Calculated properties

At the HSE06 on r2SCAN+rVV10 geometries level, zinc blende GaN doped with 41.7% Y on the cation sites (fully relaxed Ga₂₈Y₂₀N₄₈ supercell, one special quasi-random structure) (remark: this method missed its lab check) shows a computed band gap (counting any defect levels) of 2.76 eV.
According to optB88-vdW on rev-vdW-DF2 geometries, an ordered monolayer of the alkyne C20H38 (Ge-H* + R-C≡CH → Ge-CH=CHR*, R = octadecyl) on H-terminated Ge(100)-(2×1) (one H per dimer atom) (3.13 molecules/nm², 1 per cell) (remark: this kind of calculation missed its lab check; such changes were mostly too negative) has a change in work function on coating (the step in the vacuum level, with no band bending) of -0.77 eV.
According to r2SCAN + Boltzmann transport with a constant mean free path, PdIn (Pm3̄m) (DFT-r2SCAN optimised crystal structure) (remark: this method missed its lab check) has an ordinary weak-field Hall coefficient at 295 K (negative if electron-like) of 0.649 ×10⁻¹⁰ m³/C.
At the RPBE//rev-vdW-DF2 level, the reaction Al(N(CH3)2)2(CH3)* → Al(N(CH3)2)(CH3)* + N(CH3)2* on Al-terminated Al3Ti(110) (remark: this method puts whole depositions too far uphill) shows a reaction energy (each species adsorbed separately) of -0.17 eV.
According to HSE06 on r2SCAN geometries, an O atom (bonded to 1 In, 1 Ga and 1 Zn; 3.94 Å from the defect) at interstitial H (charge +1; as a hydroxyl; nearest metals Zn at 2.5 Å, In at 2.6 Å, Ga at 2.6 Å, Zn at 2.6 Å and Zn at 2.8 Å) in amorphous InGaZnO4 of low density (4.75 g/cm³) (remark: such values missed their lab check; a learned potential made the glass; includes a lasting rearrangement of the glass) has a quadrupole coupling C_Q of ¹⁷O of 4.45 MHz.
At the ωB97X-D3(BJ) level, gaseous FeH (name: iron monohydride) shows a zero-point energy of 0.108 eV and a harmonic wavenumber of 1743 cm-1.
At the RPBE//rev-vdW-DF2 level, the reaction Mo(Cp)* → Mo(cyclo[CCHCHCHCH])* + H* on Si-terminated hexagonal MoSi2(10-11) shows an activation barrier from the adsorbed reactant of 1.81 eV.
According to DFT-r2SCAN, ordered S-for-N substitution (1 per 8 N sites) in AlN (aluminium nitride) (P6₃mc) (wurtzite phase, neutral Al₈N₇S cell with P3m1 symmetry, under uniaxial tensile stress in the [0001] direction) (remark: run without spin, though a magnetic state lies lower at the highest stress; on a coarse k-mesh that may miss the band edges) has a band gap (from the highest filled to the lowest empty level, so zero if the guest adds carriers, at r2SCAN's highest stress) of 0.00 eV.
According to HSE06 on r2SCAN+rVV10 geometries, rutile TiO2 with 4 Ce for Ti in 8 formula units (one quasi-random cell, stress-free, space group P1) (remark: not checked against measurements; the rutile cell is partly reconstructed) has a computed band gap of 3.28 eV.
According to DFT-r2SCAN, Y–Ce co-doped polar o-phase Hf₀.₅Zr₀.₅O₂ (Pca2_1) with Y on 6.25% and Ce on 3.12% of cation sites, compensated by vacancies on 1.56% of O sites (fully relaxed Zr₁₅Hf₁₄Y₂CeO₆₃ supercell, one special quasi-random structure) has a lattice constant a of 5.284 Å, a lattice constant b of 5.080 Å and a lattice constant c of 5.119 Å.
According to DFT-r2SCAN, Pd2PbBi (Cmc21) (r2SCAN structure, axes b < a < c) has a product ρλ of resistivity and mean free path (constant mean free path, along a) of 18.9 ×10⁻¹⁶ Ω m², a product ρλ of resistivity and mean free path (constant mean free path, along b) of 18.3 ×10⁻¹⁶ Ω m², a product ρλ of resistivity and mean free path (constant mean free path, along c) of 24.3 ×10⁻¹⁶ Ω m² and a product ρλ of resistivity and mean free path (constant mean free path, from the conductivity's mean over directions) of 20.2 ×10⁻¹⁶ Ω m².
According to PBEsol ΔSCF on HSE06 geometries, the mean line of the regular Al atoms inside the amorphous Al2SiO5 in a stack of Al₂SiO₅ on (0001)-oriented GaN (remark: one small model of the interface) has a core-level Al 2p binding energy (from the valence band maximum of GaN, calibrated to one measured line) of 73.99 eV.
According to DFT-r2SCAN, scandium-doped wurtzite GaN (33.3% of cation sites) ((0001) film, -1% epitaxial strain, one Ga₃₂Sc₁₆N₄₈ SQS supercell) (remark: not checked against measurements) has a longitudinal sound speed along c at open circuit of 7.32 km/s.
According to DFT-PBEsol, nitrogen atoms inserted at random interstitial positions in Ir (iridium) (Fm3̄m) (c = 5.8/100 per lattice site) has a typical distance from N to the nearest N of 4.38 Å, a typical distance from N to the nearest Ir of 1.92 Å and a typical distance from Ir to the nearest Ir of 2.60 Å.
According to LDA on r2SCAN+rVV10 geometries, a free-standing HfO₂ slab (parent phase: polar orthorhombic Pca21, orientation: (001), cation layers: 6) (polar c axis, +1.5% in-plane biaxial strain, 1 OH⁻ on the P+ face and 1 H⁺ on the P− face per 27 Å²) (remark: not checked against measurements) has a surface energy (mean of both faces, relative to the equally strained crystal and free H2O at 0 K) of 1.34 J/m2, an energy relative to the bulk monoclinic (P21/c) phase without strain and free H2O at 0 K of 468.6 meV per cation and an energy of the equally strained crystal that it was cut from relative to the bulk monoclinic (P21/c) phase without strain of 92.3 meV per cation.
At the DFT-HSE06 level, YRuB2 (Pnma) (r2SCAN structure, axes b < a < c) shows a mean Fermi velocity of 2.58 ×10⁵ m/s.
According to r2SCAN on r2SCAN+rVV10 geometries, the reaction Si-O + H2O → Si-OH + H-O of one molecule with one Si-O bond in amorphous La2Si2O7 (at one 1.59 Å bond picked for a low transition state, with the attacked Si bonded to 4 O, and the leaving O to 1 Si and 2 La at angles of 105° and 141° to the bond) (remark: not checked against measurements; a learned potential made the glass; other bonds change too; the search is unsure in glasses with a metal) has an energy of the molecule beside the bond before it reacts (relative to the free gas and the empty glass) of -0.42 eV.
At the DFT-PBEsol level, YCuSb₂ (P4/nmm) (DFT-r2SCAN optimised crystal structure) shows a ballistic conductance per area (across the (001) plane) of 0.199 ×10¹⁵ S/m², a ballistic conductance per area (across the (100) plane) of 0.497 ×10¹⁵ S/m², a ballistic conductance per area (across the (110) plane) of 0.440 ×10¹⁵ S/m², a ballistic conductance per area (across the (101) plane) of 0.466 ×10¹⁵ S/m² and a ballistic conductance per area (across the (111) plane) of 0.427 ×10¹⁵ S/m².
According to ωB97X-D3(BJ), the ligand redistribution Co(CH₂CHCH₂)(CO)₃(g) + AlCl₃(g) → CoCl(CO)₃(g) + Al(CH₂CHCH₂)Cl₂(g) has a Co-C distance (reacting bond in the first reactant) of 1.99 Å, a Co-C Mayer bond order (reacting bond in the first reactant) of 1.93, a Hirshfeld charge on the Co in the first reactant of -0.02 e, a Al-Cl distance (reacting bond in the second reactant) of 2.07 Å, a Al-Cl Mayer bond order (reacting bond in the second reactant) of 1.27 and a Hirshfeld charge on the Al in the second reactant of 0.54 e.
According to HISS, an interstitial O2 molecule in amorphous In-Ga-Zn oxide (In:Ga:Zn = 4:2:3) (at a site beside a void where it rests at charge -1 as a superoxide ion, with O bonded to Zn at 2.10 Å, Zn at 2.17 Å, and O bonded to Zn at 2.05 Å, Zn at 2.48 Å, Fermi level at the conduction band minimum, against O2 gas) (remark: a learned potential made the glass; not checked against measurements, and a related check on crystals missed; without dispersion; one site in one model) has a formation energy (charge -2) of -0.44 eV.
According to HSE06 on r2SCAN geometries, an O atom (neighbours Ga at 1.88 Å (which has 4 O), In at 2.11 Å (6 O), In at 2.12 Å (6 O); 2.48 Å from the defect) at an O vacancy (charge +1; the missing O was bonded to 1 In, 2 Ga and 1 Zn; nearest metals Ga at 1.8 Å, Ga at 1.9 Å, In at 2.2 Å, Zn at 2.2 Å and In at 3.7 Å) in amorphous In-Ga-Zn oxide (In:Ga:Zn = 2:1:1) (remark: not checked against measurements; a learned potential made the glass; this form is never the stable one in HSE06) has an isotropic ¹⁷O hyperfine coupling of -65.2 MHz, a principal ¹⁷O hyperfine value (smallest in size) of -53.0 MHz, a principal ¹⁷O hyperfine value (middle in size) of -53.3 MHz and a principal ¹⁷O hyperfine value (largest in size) of -89.3 MHz.
According to r2SCAN-D4//ωB97X-D3(BJ), electron-impact production of O⁺ from gaseous SnO with neutral Sn and 2 free electrons in the final state (remark: not checked against measurements; an atom's spin-orbit lowering may be too small) has a thermochemical threshold energy at 0 K of 19.13 eV.
At the CCSD(T)//PBE0-D3(BJ) level, the gas-phase reaction ZnMe(dmae) → ZnMe + dmae (dmae: 2-dimethylaminoethoxo) (remark: not checked against measurements) shows a bond dissociation enthalpy at 298 K of 444.0 kJ/mol.
At the DFT-HSE06 level, the P_Si-N_C associate in 4H-carborundum (lowest-energy configuration for each charge state) (remark: not checked against measurements) shows a change in formation energy at a hydrostatic volume change of -1.5% (charge 0) of 6 meV, a change in formation energy at a hydrostatic volume change of +1.5% (charge 0) of -10 meV, a change in formation energy at -2% biaxial strain in the (001) plane (charge 0) of 72 meV, a change in formation energy at +2% biaxial strain in the (001) plane (charge 0) of -150 meV, a change in formation energy at -1% strain under uniaxial stress along [100] in the most favourable orientation (charge 0) of -55 meV and a change in formation energy at +1% strain under uniaxial stress along [100] in the most favourable orientation (charge 0) of -65 meV.